formula  symmetry  system  functional  remark  result
Mg₂C(1 1 0) surface  Fm3̄m  11.5 Å thick film  SCAN  -  electron affinity χ 3.38 eV
W2B  I4/mcm  -  r2SCAN+rVV10  -  near-Fermi-level density of states (DOS, window half-width ≈ 0.4 eV) 0.503 states/eV per atom
Pd₄PtRh(0 0 1) surface  C2/m  12.6 Å thick film  PBEsol  -  near-Fermi-level density of states (DOS, window half-width ≈ 0.2 eV) 2.189 states/eV per atom
GaHf₄GeC₂  P6̄m2  substitutional F on the C site, sublattice concentration 1/8  r2SCAN+SOC  doubtful: it includes the strain energy of another functional's geometry  substitution energy E_sub 0.03 eV
Ag4SiO4  P42/n  (001) surface, 4.6 Å film  vdW-DF3-opt2  doubtful: it includes the strain energy of another functional's geometry  specific surface energy 0.73 J m-2
Sn₂Ni₃Pd₃  Pmmm  neutral antisite Ni on the Pd sublattice (next to 4 Ni, 4 Pd and 4 Sn), 32-atom simulation cell, with respect to the elemental phases  HSE06  doubtful: it includes the strain energy of another functional's geometry  defect formation enthalpy ΔHf 0.79 eV
Ti₈Si₄CdSb₁₁  Imm2  -  r2SCAN+SOC  -  near-Fermi-level density of states (DOS, window half-width ≈ 0.4 eV) 0.436 states/eV per atom
InCu₄Sc  F4̄3m  substitutional Zn on the Cu site, sublattice concentration 1/16  MACE-MPA-0 (machine-learned potential)  -  substitution energy E_sub 0.03 eV
Sr5Au2Ga  Fmmm  neutral Sr vacancy (4-fold site), 32-atom cell, from the pure elements  HSE06  doubtful: it includes the strain energy of another functional's geometry  defect formation enthalpy ΔHf 0.54 eV
BiCaO₂I  I4mm  -  DD-r2SCANH  -  calculated largest energy gap near the Fermi level 3.475 eV; calculated HOMO-LUMO energy gap ΔEHL 3.475 eV
V8AlGe2  C2/m  (001) surface, 16.8 Å film  r2SCAN+D3(BJ)-ATM  -  near-Fermi-level density of states (DOS, window half-width ≈ 0.2 eV) 0.843 states/eV per atom
In3GaP3Sb  Amm2  (010) surface, 8.4 Å film  r²SCAN  -  specific surface energy 0.72 J m-2